When Sc2ZrGa9 (P4/mmm) is calculated with hybrid DFT (HSE06), the near-Fermi-level density of states (DOS, window half-width ≈ 0.4 eV) is 0.338 states/eV per atom.
When AgAu₅Cu (Imm2, no. 44) is calculated with DFT-PBEsol, the near-Fermi-level density of states (DOS, window half-width ≈ 0.4 eV) is 0.277 states/eV per atom, the polycrystalline shear modulus in the Voigt-Reuss-Hill approximation is 25.85 GPa, the isotropic Young's modulus in the Voigt–Reuss–Hill (VRH) scheme is 73.68 GPa, the highest phonon frequency at q = 0 for the cell used in the calculation is 166.0 cm-1, the Poisson's ratio (Hill) is 0.425 and the polycrystalline P-wave velocity is 3.431 km/s.
We ran r2SCAN+SOC on Ti3Nb3GeSi2 (P-62m) and found that its near-Fermi-level density of states (DOS, window half-width ≈ 0.4 eV) is 0.735 states/eV per atom.
We ran r2SCAN+D3(BJ)+SOC on a sodium-on-bismuth substitution (Na_Bi) in BiLa₂O₂ (I4/mmm, no. 139) (1 in every 5 substituted) and found that its near-Fermi-level density of states (DOS, window half-width ≈ 0.4 eV) is 0.186 states/eV per atom.
When a tin-on-gallium substitution (Sn_Ga) (5-fold site) in Ga₈Mg₃Sr₃ (C2/m, no. 12) (1 in every 16 substituted) is calculated with DFT (r2SCAN), the near-Fermi-level density of states (DOS, window half-width ≈ 0.4 eV) is 0.295 states/eV per atom.
When an antimony-on-sulfur substitution (Sb_S) in Pt₂SSe₅Ta (P3m1, no. 156) (1 in every 4 substituted) is calculated with DFT (LDA), the near-Fermi-level density of states (DOS, window half-width ≈ 0.4 eV) is 0.321 states/eV per atom.
When Zr6CoIn2 (P-62m) is calculated with BEEF-vdW, the near-Fermi-level density of states (DOS, window half-width ≈ 0.4 eV) is 1.177 states/eV per atom.
When F₆LiW (Fm3̄m, no. 225) is calculated with BEEF-vdW (remark: doubtful: the average over energy may be far from the value at the Fermi level itself, and can even change the other way), the near-Fermi-level density of states (DOS, window half-width ≈ 0.4 eV) is 0.983 states/eV per atom.
We ran hybrid DFT (HSE06) on a germanium-on-tin substitution (Ge_Sn) (site 3 of 3) in BiMg₆Sn₅ (C2/m, no. 12) (1 in every 10 substituted) and found that its near-Fermi-level density of states (DOS, window half-width ≈ 0.4 eV) is 0.359 states/eV per atom.
We ran hybrid DFT (HSE06) on a neutral Sn-on-Ge antisite (site 3 of 3) in SnGe3 (R-3m) (32-atom cell) and found that its near-Fermi-level density of states (DOS, window half-width ≈ 0.4 eV) is 0.043 states/eV per atom.
We ran DFT (LDA) on a neutral missing hafnium atom (V_Hf) in Al₃Hf₂Ru (R3̄m, no. 166) (24 atoms/cell) and found that its near-Fermi-level density of states (DOS, window half-width ≈ 0.4 eV) is 0.740 states/eV per atom.
When an antimony-on-tellurium substitution (Sb_Te) in HfSe₃TaTe (P3m1, no. 156) (1 in every 4 substituted) is calculated with r2SCAN+rVV10+SOC, the near-Fermi-level density of states (DOS, window half-width ≈ 0.4 eV) is 0.353 states/eV per atom.
When a neutral missing magnesium atom (V_Mg) (next to 10 Mg and 2 Sn) in Mg₁₄NiSn (P6̄m2, no. 187) (32 atoms/cell) is calculated with DFT (r2SCAN), the near-Fermi-level density of states (DOS, window half-width ≈ 0.4 eV) is 0.373 states/eV per atom.
We ran optB88-vdW on Cu₆LaPd₆ (C2/m, no. 12) and found that its near-Fermi-level density of states (DOS, window half-width ≈ 0.4 eV) is 0.317 states/eV per atom.
We ran r2SCAN+SOC on a neutral Ta vacancy in Ta2NbRu (Fm-3m) (32-atom cell) and found that its near-Fermi-level density of states (DOS, window half-width ≈ 0.4 eV) is 0.723 states/eV per atom.
When MnSb₂ (Pa3̄, no. 205) is calculated with DFT-PBEsol, the near-Fermi-level density of states (DOS, window half-width ≈ 0.4 eV) is 0.579 states/eV per atom, the spin polarization near the Fermi level is -41.38 %, the polycrystalline shear modulus in the Voigt-Reuss-Hill approximation is 26.79 GPa, the isotropic Young's modulus in the Voigt–Reuss–Hill (VRH) scheme is 71.30 GPa, the single-crystal elastic constant C11 is 119.0 GPa and the single-crystal elastic constant C12 is 45.97 GPa.
When a neutral missing tantalum atom (V_Ta) (3-fold site) in B₃SnTa₄ (P6₃/mmc, no. 194) (48 atoms/cell) is calculated with DFT (r2SCAN), the near-Fermi-level density of states (DOS, window half-width ≈ 0.4 eV) is 0.246 states/eV per atom.
We ran rev-vdW-DF2 on an indium-on-silver substitution (In_Ag) in AgSn₅ (Fmmm, no. 69) (1 in every 4 substituted) and found that its near-Fermi-level density of states (DOS, window half-width ≈ 0.4 eV) is 0.474 states/eV per atom.
We ran rev-vdW-DF2 on CoHf₃Rh₂ (P4/mmm, no. 123) (remark: doubtful: a missing or small moment may come from starting with too little spin, or none) and found that its near-Fermi-level density of states (DOS, window half-width ≈ 0.4 eV) is 0.933 states/eV per atom.
When a neutral missing gold atom (V_Au) in AuGa₆Y (P4/mmm, no. 123) (32 atoms/cell) is calculated with DFT (r2SCAN), the near-Fermi-level density of states (DOS, window half-width ≈ 0.4 eV) is 0.267 states/eV per atom.
We ran AM05 on Tl substituting for In in MgIn2Ga2 (P4/mbm) (1 in 12) and found that its near-Fermi-level density of states (DOS, window half-width ≈ 0.4 eV) is 0.436 states/eV per atom.
We ran DFT (r2SCAN) on a neutral scandium-on-indium antisite defect (Sc_In) (13-fold site) in In₃Sc₂Sr (P4/mmm, no. 123) (24 atoms/cell) and found that its near-Fermi-level density of states (DOS, window half-width ≈ 0.4 eV) is 0.823 states/eV per atom.
We ran r2SCAN-L on Ga₃Rh₄Sc (Pmmm, no. 47) and found that its near-Fermi-level density of states (DOS, window half-width ≈ 0.4 eV) is 0.306 states/eV per atom.
When a neutral iridium-on-aluminum antisite defect (Ir_Al) (11-fold site) in Al₅HfIr (P4/mmm, no. 123) (56 atoms/cell) is calculated with r2SCAN-L, the near-Fermi-level density of states (DOS, window half-width ≈ 0.4 eV) is 0.313 states/eV per atom.